| Crystal | Symmetry | System | Method | Remark | Energy of substitution [eV] |
|---|---|---|---|---|---|
| AlB2-type B2Zr | - | Mg_Zr, 1 in 8 | AM05 | doubtful: it includes the strain energy of another functional's geometry | 3.40 |
| BaGaZn | P63/mmc, no. 194 | Sr_Ba, 1 in 8 | HSE | - | -0.01 |
| Ir4Sb3SnSr2 | C222, no. 21 | Ge_Sb (5-fold site), 1 in 9 | GGA-PBEsol | - | -0.18 |
| NpPd2Si2 | I4/mmm, no. 139 | Sb_Si, 1 in 10 | GGA-PBEsol | not the ground state | 0.92 |
| BaO6Ta4 | P4/mmm, no. 123 | Sr_Ba, 1 in 4 | HSE | doubtful: it includes the strain energy of another functional's geometry | 0.23 |
| PtSi2Zr2 | P4/mbm, no. 127 | Cu_Pt, 1 in 6 | GGA-PBEsol | - | 1.85 |
| IrLaSr | P3m1, no. 156 | Gd_La, 1 in 9 | PET-OMat-S (machine-learned potential) | - | 0.25 |
| chalcopyrite As2SnZn | - | In_Zn, 1 in 8 | PET-OMat-S (machine-learned potential) | - | 0.24 |
| Br6GeMn2 | C2/m, no. 12 | Cu_Mn, 1 in 8 | MACE-MPA-0 (machine-learned potential) | doubtful: it includes the strain energy of another functional's geometry | 1.42 |
| Mo2S4V | P-1, no. 2 | Cr_Mo, 1 in 8 | MACE-MPA-0 (machine-learned potential) | - | 0.30 |
| tetragonal CuO2Sr | - | Zn_Cu, 1 in 8 | r²SCAN | doubtful | -1.15 |
| GaAl5As3Sb3 | P3m1 | Se substituting for As (next to 3 Al and 1 Ga), 1 in 12 | r2SCAN+rVV10 | doubtful: it includes the strain energy of another functional's geometry | 0.33 |
| NSi3Zr5 | P63/mcm, no. 193 | Hf_Zr (8-fold site), 1 in 20 | HSE | - | 0.15 |
| As7Ga6In | R3, no. 146 | Sb_As (site 2 of 3), 1 in 14 | r²SCAN | - | 0.69 |
| Hf2S8TaZr | Cm, no. 8 | As_S (site 6 of 8), 1 in 16 | HSE06+D3(BJ) | - | 2.01 |
| TiV5 | C2/m, no. 12 | Sc_Ti, 1 in 4 | MS-PBEl | doubtful: it includes the strain energy of another functional's geometry | 1.01 |